BaLu2PdO5 (P4/mbm, tetragonal) was studied in DFT (r2SCAN), where its calculated least direct gap equals 2.46 eV.

Ba2ThPuO6 (C2/m, monoclinic) was studied in r2SCAN+U, where its calculated least direct gap equals 1.96 eV and its calculated band gap with spin-orbit coupling equals 1.92 eV.

Cd(C4H3N2Cl)2(SCN)2 (P-1, triclinic) was studied in hybrid DFT (HSE06), where its calculated least direct gap equals 3.49 eV and its calculated band gap with spin-orbit coupling equals 3.49 eV.

Within hybrid DFT (HSE06), Ag3PuBr2F6 (C2/m) is found to have a calculated least direct gap of 0.59 eV.

CsRbPdCl4 (Pmmm, orthorhombic) was studied in hybrid DFT (HSE06), where its calculated least direct gap equals 3.28 eV and its calculated band gap with spin-orbit coupling equals 3.20 eV.

Zn3TeS2 (Cc, monoclinic) was studied in GW (G0W0@r2SCAN), where its calculated least direct gap equals 2.89 eV, its quasiparticle weight at valence top equals 0.78, its quasiparticle weight at conduction bottom equals 0.81, its calculated band gap with spin-orbit coupling equals 2.79 eV and its calculated least direct gap with spin-orbit coupling equals 2.79 eV.

Within DFT (r2SCAN), Bi2TiO5 (Cmcm, orthorhombic) is found to have a calculated least direct gap of 2.22 eV and a calculated band gap with spin-orbit coupling of 1.96 eV.

Cu2CoSn3S8 (R-3m, rhombohedral) was studied in hybrid DFT (HSE06), where its calculated least direct gap equals 0.89 eV.

Na2AuBi (Cmcm, orthorhombic) was studied in hybrid DFT (HSE06), where its calculated least direct gap equals 0.69 eV, its calculated band gap with spin-orbit coupling equals 0.37 eV and its calculated least direct gap with spin-orbit coupling equals 0.41 eV.

Within hybrid DFT (HSE06), KZn4As3 (R-3m, rhombohedral) is found to have a calculated least direct gap of 0.68 eV, a calculated band gap with spin-orbit coupling of 0.57 eV and a calculated least direct gap with spin-orbit coupling of 0.57 eV.

MgPt3O6 (Cmmm, orthorhombic) was studied in GW (G0W0@r2SCAN), where its calculated least direct gap equals 1.27 eV, its quasiparticle weight at valence top equals 0.72, its quasiparticle weight at conduction bottom equals 0.74, its calculated band gap with spin-orbit coupling equals 1.15 eV and its calculated least direct gap with spin-orbit coupling equals 1.20 eV.

Within hybrid DFT (HSE06), C14H14IN3O2 (P-1, triclinic) is found to have a calculated least direct gap of 4.34 eV, a calculated band gap with spin-orbit coupling of 4.29 eV and a calculated least direct gap with spin-orbit coupling of 4.35 eV.

Fr2NaLuI6 (Fm-3m, cubic) was studied in hybrid DFT (HSE06), where its calculated least direct gap equals 4.44 eV, its calculated band gap with spin-orbit coupling equals 4.18 eV and its calculated least direct gap with spin-orbit coupling equals 4.18 eV.

Within hybrid DFT (HSE06), WMo2S6 (P3m1) is found to have a calculated least direct gap of 1.92 eV, a calculated band gap with spin-orbit coupling of 1.44 eV and a calculated least direct gap with spin-orbit coupling of 1.65 eV.

Within DFT (r2SCAN), Ba2CaRhO6 (Fm-3m, cubic) is found to have a calculated least direct gap of 0.38 eV.

MgIn2Se4 (Fd-3m) was studied in r2SCAN+rVV10, where its calculated least direct gap equals 1.51 eV.

Within hybrid DFT (HSE06), ZnSnF4 (C2/c) is found to have a calculated least direct gap of 4.51 eV, a calculated band gap with spin-orbit coupling of 4.16 eV and a calculated least direct gap with spin-orbit coupling of 4.49 eV.

Cs2Cd2Po2S (C2/m, monoclinic) was studied in hybrid DFT (HSE06), where its calculated least direct gap equals 1.81 eV, its calculated band gap with spin-orbit coupling equals 1.19 eV and its calculated least direct gap with spin-orbit coupling equals 1.19 eV.

Pb(N3)Cl (P2_1/m, monoclinic) was studied in hybrid DFT (HSE06), where its calculated least direct gap equals 3.84 eV, its calculated band gap with spin-orbit coupling equals 3.16 eV and its calculated least direct gap with spin-orbit coupling equals 3.48 eV.

Sr4As3 (Pbam) was studied in hybrid DFT (HSE06), where its calculated least direct gap equals 1.37 eV and its calculated band gap with spin-orbit coupling equals 1.18 eV.

Within hybrid DFT (HSE06), Fe2(TeO3)Cl2 (P2_1/m, monoclinic) is found to have a calculated least direct gap of 3.25 eV and a calculated band gap with spin-orbit coupling of 3.21 eV.

Within GW (G0W0@r2SCAN), zircon-type ScPO4 (I4_1/amd, tetragonal) is found to have a calculated least direct gap of 8.28 eV, a quasiparticle weight at valence top of 0.79 and a quasiparticle weight at conduction bottom of 0.78.

Within hybrid DFT (HSE06), AgCoF4 (Cmmm, orthorhombic) is found to have a calculated least direct gap of 2.23 eV.

ordered CdSnSb0.5As1.5 (C2, monoclinic) was studied in hybrid DFT (HSE06), where its calculated least direct gap equals 0.18 eV, its calculated band gap with spin-orbit coupling equals 0.06 eV and its calculated least direct gap with spin-orbit coupling equals 0.06 eV.